Calculated properties

r2SCAN on a learned potential's paths gives Ba migration by the vacancy mechanism in Ba4Nb2O9 (P63/m) (charge: 2, path: the easiest that leads in all three directions) a migration barrier in all three directions of 1.08 eV.
r2SCAN on a learned potential's paths gives interstitial beryllium (Be_i) diffusion in ordered BeGeAs0.5P1.5 (C2) (ion charge: 2, path: the easiest that leads in all three directions) a migration barrier in all three directions of 0.48 eV.